compound  symmetry  case  functional  remark  result
tetragonal BaTiO3  P4mm  Zr on Ba's site  r²SCAN with HSE06 band edges  the perfect host is probably unstable at 0 K; a further charge may be stable  highest stable charge 2 e; lowest stable charge 0.00 e
rutile (titanium dioxide)  -  calcium-on-titanium substitution (CaTi)  DD-RSH-CAM  a further charge may be stable  highest stable charge 0.00 e; lowest stable charge -2 e
zincblende gallium arsenide  -  titanium-on-gallium substitution (TiGa)  DFT-HSE06  this method missed its lab check  highest stable charge 1 e; lowest stable charge -1 e
HfZrO4  P-1  Al on Hf's site, an ordered alloy  DFT-HSE06  not checked against measurements  highest stable charge 1 e; lowest stable charge -1 e
tetragonal germanium dioxide  -  hydrogen-on-oxygen substitution (HO)  DD-RSH-CAM  a lower state may be missing; a charge may not be stable; a further charge may be stable; this method missed its lab check  highest stable charge 1 e; lowest stable charge -1 e
t-tellurium  -  tantalum interstitial (Ta_{i})  r²SCAN+rVV10 with HSE06 band edges  a lower state may be missing; a charge may not be stable; this method missed its lab check  highest stable charge 3 e; lowest stable charge -1 e
2H-tungsten diselenide  -  ruthenium-on-tungsten substitution (RuW)  r²SCAN+rVV10 with HSE06 band edges  a charge may not be stable  highest stable charge 2 e
ordered Ge0.25Si0.75  P-4m2  titanium interstitial (Ti_{i}), alloy with an ordered atomic arrangement  DFT-HSE06  a lower state may be missing; a charge may not be stable; a further charge may be stable; this method missed its lab check  highest stable charge 2 e
c-silicon  -  titanium interstitial (Ti_{i})  r²SCAN with HSE06 band edges  a lower state may be missing; a charge may not be stable  highest stable charge 2 e
cubic Sc2O3  Ia-3  interstitial Al  DD-RSH-CAM  a lower state may be missing; a further charge may be stable; this method missed its lab check  highest stable charge 3 e; lowest stable charge -1 e
rhombohedral germanium telluride  -  bromine-on-tellurium substitution (BrTe)  r²SCAN+rVV10 with HSE06 band edges  this method missed its lab check  highest stable charge 1 e; lowest stable charge 0.00 e
rhombohedral Sb2Te3  R-3m  Ru on Sb's site  DD-RSH-CAM  this method missed its lab check  highest stable charge 0.00 e; lowest stable charge -1 e
CdI2-type hafnium disulfide  -  lithium interstitial (Li_{i})  DFT-HSE06  a lower state may be missing; this method missed its lab check  highest stable charge 1 e; lowest stable charge 0.00 e
3C-silicon carbide  -  phosphorus interstitial (P_{i})  DFT-HSE06  a lower state may be missing; the guest may have taken a host atom's site; this method missed its lab check  highest stable charge 5 e
C  Fd-3m  interstitial Fe  r²SCAN with HSE06 band edges  a lower state may be missing; a charge may not be stable  highest stable charge 2 e
m-hafnium oxide  -  ruthenium-on-hafnium substitution (RuHf)  r²SCAN with HSE06 band edges  a charge may not be stable; the carriers may be the host's own  highest stable charge 3 e